Q: What does r2SCAN give for a V_N–2F complex near the interface of Si$_3$N$_4$ on the polar Al$_{0.25}$Ga$_{0.75}$N faces (site in Al$_{0.25}$Ga$_{0.75}$N, distance to interface 1 = 1.4 Å, Al$_{0.25}$Ga$_{0.75}$N(0001) metal face next to Si$_3$N$_4$) (remark: one site in one model; not checked against measurements)?
A: The binding energy of 2 F relative to free atoms (positive = bound), in charge state +1 before and after is 9.26 eV, the binding energy of 2 F relative to free atoms (positive = bound), in charge state 0 before and after is 8.94 eV, the binding energy of 2 F relative to free atoms (positive = bound), in charge state -1 before and after is 9.72 eV, the E$_{bind}$ (positive = bound) referenced to 2 F atoms in vacuum, E$_F$ = E$_V$ of Al$_{0.25}$Ga$_{0.75}$N is 9.09 eV, the E$_{bind}$ (positive = bound) referenced to 2 F atoms in vacuum, E$_F$ = (E$_{VBM}$ + E$_{CBM}$)/2 of Al$_{0.25}$Ga$_{0.75}$N is 9.26 eV and the dissociation energy into 2 free F atoms, Fermi level at the CBM of Al$_{0.25}$Ga$_{0.75}$N is 9.71 eV.

Q: What does r2SCAN give for an N vacancy with added 2 F near the interface of Si3N4 on the polar faces of GaN (1.4 Å into the amorphous Si3N4 from interface 2, the N face, (000-1), of GaN against Si3N4) (remark: one site in one model; not checked against measurements)?
A: The binding energy of 2 F relative to free atoms (positive = bound), in charge state +1 before and after is 9.64 eV, the binding energy of 2 F relative to free atoms (positive = bound), in charge state 0 before and after is 9.79 eV, the binding energy of 2 F relative to free atoms (positive = bound), in charge state -1 before and after is 10.55 eV, the E$_{bind}$ (positive = bound) referenced to 2 F atoms in vacuum, E$_F$ = E$_V$ of GaN is 9.76 eV, the E$_{bind}$ (positive = bound) referenced to 2 F atoms in vacuum, E$_F$ = (E$_{VBM}$ + E$_{CBM}$)/2 of GaN is 9.64 eV and the dissociation energy into 2 free F atoms, Fermi level at the CBM of GaN is 10.55 eV.

Task: estimate the HSE06 result for V_O + 2 F near the a-HfO$_2$/a-InGaZnO$_4$ interface (distance from interface 2 into the amorphous InGaZnO$_4$: 2.0 Å) (remark: one site in one model; a nearby site is lower; a lower state of another sort isn't counted; a lower structure may be missing; the defect moves or rebonds away from this site; not checked against measurements).
Answer: binding energy of 2 F relative to free atoms (positive = bound), in charge state +2 before and after 6.56 eV, binding energy of 2 F relative to free atoms (positive = bound), with the Fermi level at the valence band maximum of amorphous InGaZnO$_4$ 6.56 eV and E$_b$ relative to 2 free F atoms (positive if bound), E$_F$ at midgap of a-InGaZnO$_4$ 6.56 eV

Task: estimate the HSE06 result for an As vacancy decorated with 2 F atoms in the interfacial region of Al$_2$O$_3$ on cation-terminated In$_{0.5}$Ga$_{0.5}$As(001) (distance into In$_{0.5}$Ga$_{0.5}$As from interface 1: 2.0 Å (upper cation-terminated (001) face of In$_{0.5}$Ga$_{0.5}$As, Al$_2$O$_3$ overlayer)) (remark: one site in one model; includes a wider rearrangement of the stack; not checked against measurements).
Answer: binding energy of 2 F relative to free atoms (positive = bound), in charge state +1 before and after 9.02 eV, binding energy of 2 F relative to free atoms (positive = bound), in charge state 0 before and after 8.49 eV, binding energy of 2 F relative to free atoms (positive = bound), in charge state -1 before and after 8.68 eV, E$_{bind}$ (positive = bound) referenced to 2 F atoms in vacuum, E$_F$ = E$_V$ of In$_{0.5}$Ga$_{0.5}$As 9.02 eV, E$_{bind}$ (positive = bound) referenced to 2 F atoms in vacuum, E$_F$ = (E$_{VBM}$ + E$_{CBM}$)/2 of In$_{0.5}$Ga$_{0.5}$As 9.02 eV and dissociation energy into 2 free F atoms, Fermi level at the CBM of In$_{0.5}$Ga$_{0.5}$As 9.02 eV

Task: estimate the HSE06 result for V_O + 2 F near the a-ZrO$_2$/a-SiO$_2$ interface (distance from interface 1 into the amorphous ZrO$_2$: 1.2 Å) (remark: one site in one model; the defect moves or rebonds away from this site; a lower structure may be missing; not checked against measurements).
Answer: binding energy of 2 F relative to free atoms (positive = bound), with the Fermi level at the valence band maximum of amorphous ZrO$_2$ 2.99 eV and E$_b$ relative to 2 free F atoms (positive if bound), E$_F$ at midgap of a-ZrO$_2$ 8.06 eV

Task: estimate the HSE06 result for an O vacancy carrying 2 added F near the interface of an Al$_2$O$_3$ layer on Ga-terminated GaAs(001) (0.1 Å into the amorphous Al2O3 from interface 1, the upper cation-terminated (001) face of GaAs against Al2O3) (remark: one site in one model; includes a wider rearrangement of the stack; a lower structure may be missing; not checked against measurements).
Answer: E$_{bind}$ (positive = bound) referenced to 2 F atoms in vacuum, E$_F$ = E$_V$ of GaAs 7.10 eV, E$_{bind}$ (positive = bound) referenced to 2 F atoms in vacuum, E$_F$ = (E$_{VBM}$ + E$_{CBM}$)/2 of GaAs 8.35 eV and dissociation energy into 2 free F atoms, Fermi level at the CBM of GaAs 9.60 eV

Q: What does HSE06 give for a V_N carrying 2 extra F atoms near the Si$_2$N$_2$O/Si(001) heterointerface (0.2 Å from interface 1 on the Si side) (remark: one site in one model; not checked against measurements)?
A: The binding energy of 2 F relative to free atoms (positive = bound), in charge state -1 before and after is 9.29 eV and the dissociation energy into 2 free F atoms, Fermi level at the CBM of Si is 9.76 eV.